Simulation summary

Calculations on Sn₂GeSiO₈ (C2/m) with DFT (LDA) yield a mean distance from Sn to its 6 nearest neighbours of 2.020 Å.
Calculations on SnTiHf₂O₈ (Immm) with DFT-PBEsol yield a mean distance from Sn to its 6 nearest neighbours of 2.075 Å.
With DFT-r2SCAN, we obtain for Ba4SnPbO8 (Cmmm) a mean distance from Sn to its 6 nearest neighbours of 2.074 Å.
With DFT-PBEsol, we obtain for SnCd₄SiO₈ (C2/m) a mean distance from Sn to its 6 nearest neighbours of 2.094 Å and a mean distance from Si to its 6 nearest neighbours of 1.865 Å.
Calculations on MoSnV₂O₈ (Immm) with DFT-PBEsol yield a mean distance from Sn to its 6 nearest neighbours of 2.065 Å.
With DFT-PBE, we obtain for SnHf₂GeO₈ (Immm) a mean distance from Sn to its 6 nearest neighbours of 2.094 Å.
With DFT-PBEsol, we obtain for SnGeSi₆O₁₆ (Immm) a mean distance from Sn to its 6 nearest neighbours of 1.993 Å.
With PBE+D3(BJ), we obtain for Sn₃HfSe₃S₅ (Cm) a mean distance from Sn to its 6 nearest neighbours of 2.644 Å and a mean distance from Hf to its 6 nearest neighbours of 2.592 Å.
With DFT-PBEsol, we obtain for SnGeO₄ (P2₁/c) a mean distance from Sn to its 6 nearest neighbours of 2.094 Å.
Calculations on SnAl₄SiO₁₀ (Amm2) with DFT-PBEsol yield a mean distance from Sn to its 6 nearest neighbours of 2.059 Å.
With DFT-PBE, we obtain for ZnCdSn₃Se₅ (Cm) a mean distance from Sn to its 6 nearest neighbours of 3.043 Å.
With DFT-PBEsol, we obtain for ZnCdSnMgO₄ (Pmmm) a mean distance from Sn to its 6 nearest neighbours of 2.311 Å.
With DFT-r2SCAN, we obtain for SnGe₂O₆ (C2/c) a mean distance from Sn to its 6 nearest neighbours of 2.076 Å.
With PBE+D3(BJ), we obtain for SnSiGe₂S₄Se₄ (Pm) a mean distance from Sn to its 6 nearest neighbours of 2.604 Å and a mean distance from Si to its 6 nearest neighbours of 2.425 Å.